DFT results

1. RbClF (space group #139): PET-MAD-S 1.6 (machine-learned potential) formation energy -2.02 eV/atom
2. Ta3AlC (space group #63): r2SCAN frequency of the lowest Γ-point optical mode (negative values denote imaginary frequencies) 91.40 cm^-1
3. BaMgPd2Zn2 (space group #164): HSE06 calculated energy band gap 0.00 eV
4. Cd3S2Se (space group #36): PBEsol (remark: doubtful) mean NN distance 2.540 angstrom, lattice constant a 12.55 angstrom, lattice constant b 7.243 angstrom
5. CuAlSn2O6 (space group #146): HSEsol (remark: doubtful) calculated energy band gap 1.14 eV
6. Sc2VMoGa2 (space group #115): PBEsol+DMFT largest local d moment surviving at long times in the paramagnet 0.300 μ_B, largest instantaneous d-shell magnetic moment 1.884 μ_B, m*/m_band 1.085
7. LaYO3 (space group Imma): G0W0+BSE refractive index at 589 nm including excitonic effects 2.083
8. Rb2CaMgAs2 (space group #115), with the lattice vectors of Rb2CaMgSb2: SOGGA frequency of the lowest Γ-point optical mode (negative values denote imaginary frequencies) 47.04 cm^-1
9. Zr2PdAu (space group #225): HSE06 DOS within ~0.2 eV of EF 0.973 states/eV per atom, Fermi-surface average of vF 4.437 10⁵ m/s
10. AgIn3Sb2Te2 (space group #115), (001) in-plane biaxial strain of +1%: r2SCAN strain perpendicular to the (001) plane -1.207 %
11. TaWS3Se (space group P3m1): rVV10 (remark: without LO-TO splitting) highest-frequency Γ mode without LO–TO splitting 394 cm^-1
12. Na2SnH6 (space group #225): PET-OMat-S (machine-learned potential) formation energy 0.12 eV/atom
13. Nb5RuCN5 (space group P3m1): rev-vdW-DF2 (remark: doubtful: it includes the strain energy of another functional's geometry) formation energy -0.81 eV/atom
14. TaW2MoN4 (space group #38): PBEsol compression modulus 384 GPa
15. Ta3Au (space group #123): OFR2 DOS within ~0.2 eV of EF 0.905 states/eV per atom, Fermi-surface average of vF 3.610 10⁵ m/s
16. PbSi3CGe3 (space group #160): GFN1-xTB (tight binding) (remark: without LO-TO splitting) highest-frequency Γ mode without LO–TO splitting 756 cm^-1